Calculations on Fr2NaIrF6 (Fm-3m) with r2SCAN meta-GGA yield a me* of 2.00 m₀.
With r²SCAN+rVV10, we obtain for Ba4BiPO (I4mm) a me* of 0.29 m₀.